Simulation summary

- initially clean GaAs(110) after adsorption of 22.2 F atoms per nm², removal of one surface atom as GaF(g), lateral cell area of 1.35 nm²: rev-vdW-DF2//r²SCAN+rVV10 (remark: not checked against measurements; a rebuilt layer, which a real surface needn't reach; an upper bound) energy of removal at the most favourable site found, using surface ligands where any are needed 1.50 eV
- Zr-O bond breaking by F⁻(aq) in ZrO2 modeled as a Zr(OH)3-OZr(OH)3 cluster, etchant at 1 mol/L, no additional explicit waters, path with prior binding of the new group to the metal: r²SCAN-D4/SMD//B3LYP-D4 (remark: this method missed its lab check; the change with temperature is unreliable; the metal has fewer neighbors than in many solids, so may react far more easily than its film; the metal may hold too few waters; with so few waters the barrier may be far off; ωB97M-V's barriers on metals are below measured ones; forms with a further bridge, which can be much lower, were left out) log10 of the reaction rate per bond in 1/s from the Eyring equation at 80 °C with 1 M etchant -0.3
- Si2H6* → SiH3SiH2* + H* on O-precovered, Si-terminated tetragonal WSi2(112) (12.9 O/nm²), simulation cell of 1.24 nm² in the surface plane: rev-vdW-DF2 (remark: the surface itself rearranges; may include a further rebuilding of the surface) stretched Si-H bond length in the TS geometry (bond breaking) 2.12 angstrom, absolute value of the transition-state imaginary frequency, frozen slab 1115 cm⁻¹, net atomic Bader charges summed over the adsorbate in the transition state -0.32 e, zero-point vibrational energy correction to the forward reaction barrier -0.06 eV
- reaction 1/2 [Cu(iPr-amd)]2(g) + 1/2 Al(C2H5)3(g) → Cu(s) + 1/2 Al(iPr-amd)(C2H5)2(g) + 1/2 HiPr-amd(g) + 1/2 C2H4(g), HiPr-amd: N,N'-diisopropylacetamidine, iPr-amd: N,N'-diisopropylacetamidinate: rev-vdW-DF2 (remark: this method missed its lab check, putting depositions too far uphill) reaction energy without zero-point or thermal corrections -0.95 eV, Gibbs free energy change at 200 °C for gaseous reactants and products each at 1 bar -1.38 eV, Gibbs free energy change at 300 °C for gaseous reactants and products each at 1 bar -1.46 eV, Gibbs free energy change at 400 °C for gaseous reactants and products each at 1 bar -1.55 eV
- indium gallium zinc oxide [#160], Sr substitutional on Zn, ordered model, q = 0, defect density 1e20 cm⁻³, orientational average: PBEsol (partly with r²SCAN force constants) + T-matrix and Boltzmann transport (remark: the same calculation in r2SCAN missed its lab check; the real, disordered material conducts heat much less well; probably a little high, from the phonon mesh) κL reduction at 300 K 33 %, defect-induced thermal resistivity at 300 K 21 m K/kW
- bare Rh(111), O atom (bonded to H and C, and to Rh of the surface) of intact adsorbed tBuOH, coverage 1.01 per nm²: r²SCAN ΔSCF on r²SCAN+rVV10 geometries (remark: not checked against measurements) core-level O 1s binding-energy shift (relative to O bonded to H and C in gaseous tBuOH, after adding the adsorbate-free surface's work function) -0.53 eV, initial-state part of the O 1s shift (relative to O bonded to H and C in gaseous tBuOH, after adding the adsorbate-free surface's work function) 2.50 eV, final-state (screening) part of the O 1s shift (relative to O bonded to H and C in gaseous tBuOH, after adding the adsorbate-free surface's work function) -3.03 eV
- one Cd atom on free-standing monolayer 1T-SnS2 with one S vacancy in the upper face: RPBE on r²SCAN+rVV10 geometries (remark: the same calculation in r2SCAN+rVV10 missed its lab check; may not be converged) relative energy of the permeation transition state (reference: isolated atom) 1.07 eV, energy of the penetration transition state referenced to the adatom on the pristine sheet 0.45 eV
- gas-phase protolysis Mo(CH2CHCH2)Cp(CO)2 + (CH3)3CNH2 → Mo((CH3)3CNH)Cp(CO)2 + CH3CHCH2: ωB97X-D3(BJ) Mo-N bond length in the first product (bond formed by the reaction) 1.93 angstrom, first-product Mayer bond order for the newly created Mo–N bond 1.02, q_Hirshfeld(Mo) in product 1 0.40 e, H-C distance (new bond, second product) 1.10 angstrom, Mayer bond order (MBO) of the newly formed H–C bond in the second product 0.96
- CHCHCCH* dissociation into C2H2* and CHC* on the Hf/N-terminated HfN(100) surface: harmonic transition-state theory on rev-vdW-DF2 (remark: this method missed its lab check on barriers) log10 k_fwd (s⁻¹) at 200 °C -0.3, log10 k_fwd (s⁻¹) at 300 °C 2.1, log10 k_fwd (s⁻¹) at 400 °C 3.8, log₁₀(k_−1/s⁻¹), reverse step, per site with θ = 1 for each reacting adsorbate, T = 300 °C 7.3
- Cl-substituted In2O3 (Ia-3, 1.04% of O atoms replaced, dopant density 4.8×10²⁰ cm⁻³), periodic charge-neutral doping, pristine r2SCAN lattice constants, SOC not included: LAK on r²SCAN geometries (remark: the same calculation in HSE06 missed its lab check) calculated doping-induced band gap change between the host-like band edges 0.013 eV
- α-cristobalite SiO2(101) with 4.9 single silanols per nm², C atom (in C5H12CuNO; bonded to 3 H and N; 1.3 Å above the adsorbate-free surface's top heavy atom) of the adsorbed product of the step O-H* + Cu(dmap)2 → O-Cu(dmap)* + Hdmap (dmap = 1-dimethylamino-2-propoxo), coverage 0.61 per nm²: r²SCAN ΔSCF on r²SCAN+rVV10 geometries (remark: not checked against measurements; the product may have lower forms) XPS chemical shift of C 1s vs. C bonded to 4 H in CH4(g) 0.89 eV, C 1s CLS in the initial-state approximation, relative to C bonded to 4 H in an isolated CH4 molecule 2.37 eV, core-hole screening part of the C 1s CLS relative to C coordinated to 4 H in an isolated CH4 molecule -1.48 eV
- decomposition of surface-bound CH3CH2OH to surface-bound CH3CH2O and H on Mo(110) with 10.7 coadsorbed O atoms per nm², simulation cell of 1.12 nm² in the surface plane: harmonic transition-state theory on rev-vdW-DF2 (remark: this method missed its lab check on clean surfaces' barriers; the layer has a lower arrangement that the search missed) log10 k_fwd (s⁻¹) at 200 °C 7.5, log10 k_fwd (s⁻¹) at 300 °C 8.5, log10 k_fwd (s⁻¹) at 400 °C 9.1
- titanium [#194], freestanding 0.87-nm-diameter nanowire oriented along the [2-1-10] direction, 10 atoms/cell: PBEsol on rescaled r²SCAN geometries (remark: not checked against measurements) energy per atom relative to the bulk crystal at 0 K 1.077 eV atom⁻¹, surface excess energy based on nominal area at 0 K 2.21 J/m^2
- otherwise H-covered 3C-SiC(001)-2×1, reaction F* + H* → HF(g) (recombinative desorption) at the two atoms of one dimer (Si-F and Si-H), 1.52 nm² slab cell: RPBE//r²SCAN+rVV10 (remark: not checked against measurements) energy of reaction to the separated products 3.64 eV
- H-covered Ge(110), reaction Si2H6(g) + H* → Si2H5* + H2(g) (exchange with a surface group; the molecule's Si atom gives one of its own H atoms to the leaving group, and takes the surface's) at a surface Ge atom, 1.36 nm² cell: r²SCAN+rVV10 transition-state interatomic distance of the Si–Ge bond made in the reaction 3.83 angstrom, transition-state interatomic distance of the Si–H bond made in the reaction 3.00 angstrom, R(H-H) in the transition-state geometry, new bond 1.07 angstrom, R(Si-H) in the transition-state geometry, shorter of the two bonds broken 1.56 angstrom, TS bond length of the longer of the two Si–H bonds that are cleaved 1.64 angstrom, TS bond length of the Ge–H bond that is cleaved 1.54 angstrom
- gas-phase oxidative addition RhCp + Cl2 → RhCpCl2: ωB97M-V//ωB97X-D3(BJ) (remark: this method missed its lab check on transition metals' reaction enthalpies) ΔH of reaction at 298 K -409.9 kJ mol⁻¹, ΔG of reaction at 100 °C and 1 bar -355.2 kJ mol⁻¹, ΔG of reaction at 200 °C and 1 bar -339.9 kJ mol⁻¹, ΔG of reaction at 300 °C and 1 bar -324.5 kJ mol⁻¹, ΔG of reaction at 400 °C and 1 bar -309.1 kJ mol⁻¹
- amorphous In-Ga-Zn oxide (In:Ga:Zn = 3:2:1), O atom (neighbours Ga at 1.83 Å (which has 4 O), In at 2.07 Å (5 O), In at 2.17 Å (6 O)), defect-free, quenched sample 1, 1 eV broadening, energy scale calibrated to ZnO's measured peak: r²SCAN with a full core hole (remark: not checked against measurements; a learned potential made the glass) X-ray absorption cross-section σ at O K-edge peak 1 of 4 1.06 Mb, O K-edge absorption cross section at the 2nd of 4 peaks 0.72 Mb, O K-edge XANES peak cross-section (peak 3 of 4) 0.49 Mb, O K-edge absorption cross section at the 4th of 4 peaks 0.39 Mb
- OH-terminated amorphous HfO2 (6.7 OH nm⁻²), intact adsorbed SOCl2, at a coverage of 0.84/nm²: r²SCAN on r²SCAN+rVV10 geometries (remark: one small patch, and a learned potential made the glass; at best metastable, as a reacted form is lower) vacuum level with the adsorbate relative to that of the adsorbate-free surface 0.23 eV
- Si(110) covered with hydrogen except at the reacting site, band of the bend of OH bonded to Si (mixed with the Si-O stretch of OH bonded to Si; motion of the slab's own bonds; one mode per cell) at the reacting site after the step H2O(g) → OH* + H* (at two bonded surface atoms (bare Si and bare Si)), lateral cell size 1.3 nm²: PBEsol (remark: not checked against measurements; the product may have lower forms) out-of-plane IR intensity per cell 5.0 km/mol
- the reaction Ir(C2H4)(Cp)* → Ir(Cp)* + C2H4* on Ir(100): harmonic transition-state theory on RPBE//rev-vdW-DF2 (remark: an adsorbate's ring lies on the surface, and has nearly left its metal; close to its periodic image, so may depend on the cell's size) log10 k_fwd (s⁻¹) at 200 °C -1.2, log10 k_fwd (s⁻¹) at 300 °C 1.2, log10 k_fwd (s⁻¹) at 400 °C 2.8
- gas-phase silyl group transfer between ZrCl4 and Si2Cl6 producing Zr(SiCl3)Cl3 and SiCl4: PBE0-D3(BJ)//ωB97X-D3(BJ) (remark: not checked against measurements) ΔH‡(298 K) relative to separated reactants on the singlet surface 166.5 kJ mol⁻¹
- centrosymmetric orthorhombic (Pbcn) HfO2 with Y dopants on 12.5% and Mo dopants on 6.25% of the metal sites, zero pressure, one Hf26Y4Mo2O64 SQS: r²SCAN+rVV10 (remark: not checked against measurements) shortest axis of the pseudocubic unit cell 4.956 angstrom, intermediate pseudocubic lattice constant 5.207 angstrom, longest pseudocubic lattice parameter 5.710 angstrom
- elementary step CH2CH* → CH2C* + H* on the Al/Cu-terminated θ-CuAl2(101) surface: RPBE//rev-vdW-DF2 (remark: the surface itself rearranges) Ea from the adsorbed reactant 1.62 eV
- Al(Me-amd)(C2H5)2 dissociation on Al-terminated NiAl(100) (Al(Me-amd)(C2H5)2* → Al(C2H5)2* + Me-amd*), Me-amd: N,N'-dimethylacetamidinate: rev-vdW-DF2 stretched Al-N bond length in the TS geometry (bond breaking) 3.30 angstrom, absolute value of the transition-state imaginary frequency, frozen slab 92 cm⁻¹, net atomic Bader charges summed over the adsorbate in the transition state -2.96 e, zero-point vibrational energy correction to the forward reaction barrier -0.05 eV